Calculated properties

When a Zn atom (bonded to 4 O at 1.82 to 2.17 Å) in a-InGaZnO4 at a low density of 4.75 g/cm³ (quenched, defect-free, sample ID 8) is calculated with LAK on r²SCAN geometries (remark: such values missed their lab check; a learned potential made the glass), the ⁶⁷Zn quadrupolar coupling constant C_Q is -35.3 MHz.